First-principles data

the gas-phase insertion TaBr5 + SiCl2 → Ta(SiBrCl2)Br4 / PBE0-D3(BJ)//ωB97X-D3(BJ) (remark: the same calculation in ωB97M-V missed its lab check on transition metals' reaction enthalpies; the bond is only partly broken in the product) / enthalpy of reaction at 298 K: -135.2 kJ/mol
gas-phase ligand-exchange reaction InCl3 + SiH3N(CH3)2 → In(N(CH3)2)Cl2 + SiH3Cl / r²SCAN-D4//ωB97X-D3(BJ) (remark: not checked against measurements) / enthalpy of reaction at 298 K: 44.9 kJ/mol
gas-phase proton-transfer reaction Ni(CH2CHCH2)2 + HCl → Ni(CH2CHCH2)Cl + CH3CHCH2 / ωB97M-V//ωB97X-D3(BJ) (remark: this method missed its lab check on transition metals' reaction enthalpies) / enthalpy of reaction at 298 K: -24.7 kJ/mol / reaction Gibbs energy ΔrG at 100 °C and 1 bar: -47.2 kJ/mol / reaction Gibbs energy ΔrG at 200 °C and 1 bar: -52.6 kJ/mol / reaction Gibbs energy ΔrG at 300 °C and 1 bar: -57.8 kJ/mol / reaction Gibbs energy ΔrG at 400 °C and 1 bar: -62.8 kJ/mol
gas-phase reaction Si2Cl6 + HF → SiFCl3 + SiHCl3 / ωB97M(2)//PBE0-D3(BJ) (remark: not checked against measurements) / reaction enthalpy at 298 K: -143.9 kJ/mol
gas-phase reaction RhH(CO)4 → RhH(CO)3 + CO / rev-vdW-DF2//PBE0-D3(BJ) (remark: not checked against measurements) / reaction enthalpy at 298 K: 90.6 kJ/mol
gas-phase reaction Si(OCH3)3(CH2CH2CH3) + SiH(NH2)3 → SiH(OCH3)2(CH2CH2CH3) + Si(NH2)3(OCH3), second reactant: a molecular model of a hydride on nitride; surface modeled: silicon nitride / r²SCAN-D4//ωB97X-D3(BJ) (remark: not checked against measurements) / enthalpy of reaction at 298 K: 1.2 kJ/mol
gas-phase reaction SiCl3(NHiPr) → SiCl3(NH2) + propene / ωB97M-V//PBE0-D3(BJ) (remark: not checked against measurements) / reaction enthalpy at 298 K: 73.1 kJ/mol / ΔGr at 298 K and 1 bar: 19 kJ/mol / ΔGr at 500 K and 1 bar: -20 kJ/mol / ΔGr at 700 K and 1 bar: -59 kJ/mol
the gas-phase reaction AlMe3 + HF → AlMe2F + CH4 / CCSD(T)//PBE0-D3(BJ) / reaction enthalpy at 298 K: -198.4 kJ/mol